Calculated properties

compound & space group & theory & remark & net spin moment [Bohr magnetons per atom] \\
\hline
Cs3Ag3P2 & P63/mmc & r²SCAN & - & 0.00 \\
tetragonal CuBa₃KO₄ & I4mm, #107 & PBE & - & 0.00 \\
orthorhombic Pt₃Mg₂NdLi₃ & Amm2, #38 & r²SCAN & 4f moments left out & 0.00 \\
AgAl5Se8 & Cm & HSEsol & - & 0.00 \\